We ran RPBE//rev-vdW-DF2 on MoCl₄* → MoCl₃* + Cl* on Mo(110) already carrying 10.7 × 10¹⁴ Si adatoms/cm² (cell cross-section 1.12 nm^2) (remark: the top lies below the separated reactants or products) and found that its activation barrier from the adsorbed reactant is -0.02 eV, its energy of the transition state relative to the gas-phase reactant is -0.80 eV and its energy of the transition state less that on the clean surface, both relative to the gas is 2.63 eV.
We ran RPBE//rev-vdW-DF2 on the elementary step CH₂C(CH₂)CHO* + * → CH₂C(CH₂)CO* + H* on Ru(0001) and found that its activation barrier from the adsorbed reactant is 0.31 eV.